DFT results

Task: estimate the HSE06 result for YVO4 (I41/amd) (-4.5% biaxial strain in the (001) plane, other dimensions held).
Answer: calculated min. direct gap 4.569 eV
Experiment gives unstrained YVO4 (I41/amd) a band gap of 3.7 eV (host lattice of activated phosphor).

Q: What does HISS give for Fe6AlGaGe4 (Immm) (remark: doubtful)?
A: The mean atomic volume is 15.6 Å³/atom.